{"compound": "hydroxyl-covered (0001) face of alpha-Al2O3 with 15.3 bridged OH groups/nm²", "system": "band of the Hf-Cl stretch of Cl bonded to Hf (one mode per cell) at the reacting site after the step O-H* + O-HfCl3* → (O)2HfCl2* + HCl (earlier: HfCl4 binds at O-H and loses Cl as HCl), lateral cell size 1.4 nm²", "method": "rev-vdW-DF2", "remark": "such values missed their lab check in r2SCAN+rVV10; the product may have lower forms; less sure, as it couples to atoms that were held", "harmonic wavenumber [cm-1]": 322}
{"compound": "H/Si(001)-(2×1) (fully covered apart from the reacting sites)", "system": "band of the Ge-H stretch of GeH bonded to Cl and two Si (one mode per cell) at the reacting site before the step Cl* + H* → HCl(g) (with one atom from each of two neighbouring top atoms that aren't dimerised (GeH-Cl and GeH-H); each site atom also has an outer H), lateral cell size 2.4 nm²", "method": "rev-vdW-DF2", "harmonic wavenumber [cm-1]": 1973}